Computed values

diamond cubic Si (Fd-3m), As on Si's site next to Pt on Si's site, charge 0, spin 1/2, about Cs symmetry, nucleus: Si with 4 Si at 2.35 to 2.39 Å, 3.79 Å from the atom with the most spin, mean of 2 alike; DD-PBE0 on HSE06 geometries; net spin on the atom (in its Voronoi cell): 0.023 electrons